Calculations on an additional S atom in a-MoN (one cell, TS of the lowest-barrier percolation pathway, neighbors N–1.91 Å, Mo–2.31/2.33/2.33/2.61/2.90 Å, ZPE neglected) with r2SCAN (remark: not checked against measurements; a most stable site has a host atom moved to another place, and a lower one may have been missed; for H in metallic glasses such barriers are mostly above the measured ones; a learned potential made the glass) yield an activation energy of diffusion of 3.90 eV.
Calculations on Sn on In's site next to a vacancy of In in bixbyite In2O3 in Ia-3 (on the In site with 6 O neighbours at a mean 2.18 Å and the In site with 6 O neighbours at a mean 2.19 Å, net spin 1 μB at charge +1 and 0 μB at charge 0) with HSE06 (remark: one charge is never the lowest (negative U); a lower electronic state was found; such barriers missed their lab check, and real ones can be far lower) yield a classical capture barrier from the configuration-coordinate curves (electron capture at charge +1) of 0.10 eV and a Marcus capture barrier (electron capture at charge +1) of 0.09 eV.
With LDA, we obtain for antipolar orthorhombic Pbca Hf$_{0.5}$Zr$_{0.5}$O$_{2}$ with a zinc cation fraction of 3.12% and a compensating oxygen-vacancy concentration of 1.56% of O sites (-2% biaxial strain relative to the polar phase's (001) plane, lowest-energy orientation for this phase, one Zr$_{16}$Hf$_{15}$ZnO$_{63}$ SQS cell) (remark: not checked against measurements) a shortest edge of the pseudocubic cell of 4.895 Å, a middle edge of the pseudocubic cell of 5.086 Å and a longest edge of the pseudocubic cell of 5.196 Å.
With G0W0@ωB97X-D3(BJ)//ωB97X-D3(BJ), we obtain for gaseous ZnH2 (name: zinc dihydride) a binding energy of occupied level 1 (counted from the highest, with levels of like energy grouped) of 10.8 eV.
With r²SCAN+rVV10, we obtain for XeF$_{2}$ adsorbed on the hydroxylated (010) surface of β-Ga$_{2}$O$_{3}$ bearing 5.8 terminal OH/nm² and 5.8 bridging OH/nm² (molecular adsorption, coverage 0.73 nm⁻²) (remark: at best metastable, as a reacted form is lower in r2SCAN+rVV10) a shortest bond from adsorbate F to surface Ga of 2.18 Å, a shortest hydrogen bond (O-H···F, from the surface's H to the acceptor) of 2.03 Å and a largest change in Xe-F bond length on adsorption of 0.081 Å.
With HSE06 ΔSCF on r²SCAN+rVV10 geometries, we obtain for an F atom (bonded to C; one of 3 alike) of intact adsorbed CF4 on fluorinated (001) surface of monoclinic HfO$_{2}$ with a bridging F coverage of 7.6 nm⁻² (adsorbate coverage of 0.95 per nm²) (remark: its lab check passed, but had no case like this; one of several forms of this termination; the surface is metastable, as it has a lower form) a core-level F 1s binding energy (from the vacuum level of the adsorbate-free surface, calibrated to one measured line) of 695.17 eV.
With harmonic transition-state theory on rev-vdW-DF2, we obtain for the surface reaction HN(CH$_{3}$)$_{2}$* → N(CH$_{3}$)$_{2}$* + H* over θ-CuAl$_{2}$(101) (Al/Cu termination) (remark: this method missed its lab check on barriers) a log10 of the forward rate constant in s⁻¹ (200 °C) of 4.0, a log10 of the forward rate constant in s⁻¹ (300 °C) of 5.6, a log10 of the forward rate constant in s⁻¹ (400 °C) of 6.8, a log10 of the backward rate constant in s⁻¹ (300 °C, per site at unit coverages) of 3.1 and a log10 of the reaction probability per collision from the gas (300 °C) of -1.7.
With HSE06+D3(BJ), we obtain for a near-interface V_O–N defect in an a-HfO$_{2}$/ML WS$_{2}$ stack (distance from interface 1 into the amorphous HfO$_{2}$: 1.1 Å) (remark: one site in one model; the defect moves or rebonds away from this site; this method missed its lab check) an isotropic N-14 hyperfine coupling of the atom with the most spin (charge state +2) of 24.6 MHz.
Calculations on the germanium–silicon complex ($\mathrm{Ge_{Y}}$–$\mathrm{Si_{Y}}$) in C-type yttrium oxide (charge +2, on the Y site with 6 O at 2.25 to 2.33 Å, atom: Si with 4 O at 1.66 to 1.69 Å, part of the defect) with PBEsol ΔSCF on r²SCAN geometries (remark: such values missed their lab check; the frozen core may make Si's shifts 10 to 20% too large) yield a core-level Si 2p binding-energy shift (relative to Si on Y's site at charge +1) of 0.04 eV.
With LAK on r²SCAN geometries, we obtain for an O atom (bonded to 1 In, 2 Ga and 1 Zn; to 2 Ga and 1 Zn without the defect; 3.52 Å from the defect) at an O vacancy holding two H (charge +2; as one H on metal and a hydroxyl; the missing O was bonded to 2 Ga and 1 Zn; nearest metals Ga at 1.8 Å, Ga at 1.9 Å, Zn at 2.6 Å, Ga at 2.9 Å and Ga at 3.7 Å) in amorphous indium gallium zinc oxide with an atomic ratio of In:Ga:Zn = 1:4:1 (remark: such values missed their lab check; a learned potential made the glass; the sign means little, as η is near 1) a quadrupole coupling C_Q of ¹⁷O of -3.84 MHz.
Calculations on an O atom (bonded to 1 In and 2 Ga; 3.59 Å from the defect) at an O vacancy (charge +2; the missing O was bonded to 1 In, 1 Ga and 1 Zn; nearest metals Zn at 2.4 Å, Ga at 2.8 Å, In at 2.9 Å, Ga at 3.1 Å and Ga at 3.2 Å) in amorphous indium gallium zinc oxide with an atomic ratio of In:Ga:Zn = 1:2:1 with LAK on r²SCAN geometries (remark: such values missed their lab check; a learned potential made the glass; the sign means little, as η is near 1) yield a quadrupole coupling C_Q of ¹⁷O of -3.54 MHz.
With r²SCAN+rVV10, we obtain for the non-polar Pbcn phase of Hf$_{0.5}$Zr$_{0.5}$O$_{2}$ with 12.5% of the cations replaced by Sc and 6.25% by W (fully relaxed Hf$_{13}$Zr$_{13}$Sc$_{4}$W$_{2}$O$_{64}$ supercell, one special quasi-random structure) an effective coordination number of W of 5.3, a mean bond length of W of 1.893 Å, an effective coordination number of O of 2.8 and a mean bond length of O of 2.063 Å.